Calculated properties

With GGA-PBEsol, we obtain for LT-TiPtGe (remark: without LO-TO splitting) an ω_max(Γ) of 248 cm-1.
Calculations on CdIn2 in Fm-3m with PET-OMAD-S (machine-learned potential) (remark: without LO-TO splitting) yield an ω_max(Γ) of 114 cm-1.
With GGA-PBEsol, we obtain for ordered In0.5Al0.5N in R-3m (remark: without LO-TO splitting) an ω_max(Γ) of 607 cm-1.
With GGA-PBEsol, we obtain for YGa2 in P6/mmm (remark: without LO-TO splitting) an ω_max(Γ) of 275 cm-1.
With MACE-MPA-0 (machine-learned potential), we obtain for TiVSi2 in P4/mmm (remark: without LO-TO splitting) an ω_max(Γ) of 380 cm-1.
Calculations on Heusler LiIrGa2 with GGA-PBEsol (remark: without LO-TO splitting) yield an ω_max(Γ) of 384 cm-1.
With PET-OMAD-S (machine-learned potential), we obtain for chalcopyrite zinc silicon arsenide (remark: without LO-TO splitting) an ω_max(Γ) of 388 cm-1.
Calculations on ZrVC in R3m with SevenNet-l3i5 (machine-learned potential) (remark: without LO-TO splitting) yield an ω_max(Γ) of 603 cm-1.
With GGA-PBEsol, we obtain for Ga2AlP3 in I-4m2 (remark: without LO-TO splitting) an ω_max(Γ) of 444 cm-1.
With MACE-MPA-0+D3(BJ) (machine-learned potential), we obtain for GaBP2 in P3m1 (remark: without LO-TO splitting) an ω_max(Γ) of 545 cm-1.
With PET-MAD-S 1.6 (machine-learned potential), we obtain for Ti2NbTaN4 in Cmmm (remark: without LO-TO splitting) an ω_max(Γ) of 604 cm-1.
With PET-OMat-S (machine-learned potential), we obtain for WMoC in R3m (remark: without LO-TO splitting) an ω_max(Γ) of 612 cm-1.
Calculations on beryllium molybdate in F-43m with GGA-PBEsol (remark: without LO-TO splitting) yield an ω_max(Γ) of 1041 cm-1.
With GGA-PBEsol, we obtain for AlB2-type ScB2 in P6/mmm (-0.8% biaxial strain in the (10-10) plane) (remark: without LO-TO splitting) an ω_max(Γ) of 793 cm-1.
Calculations on B2 PdCu (-2% [110] uniaxial strain) with GGA-PBEsol (remark: without LO-TO splitting) yield an ω_max(Γ) of 231 cm-1.
With GGA-PBEsol, we obtain for hcp rubidium (remark: without LO-TO splitting) an ω_max(Γ) of 50 cm-1.
With EAM (force field), we obtain for PtCu2Al in Fm-3m (remark: without LO-TO splitting) an ω_max(Γ) of 295 cm-1.
Calculations on Pb2MgS3 in P-3m1 with GGA-PBEsol (remark: without LO-TO splitting) yield an ω_max(Γ) of 279 cm-1.
With MACE-MPA-0 (machine-learned potential), we obtain for TiNbN2 in P-6m2 (remark: without LO-TO splitting) an ω_max(Γ) of 559 cm-1.
With GGA-PBEsol, we obtain for ZrNb2CN2 in I4/mmm (remark: without LO-TO splitting) an ω_max(Γ) of 667 cm-1.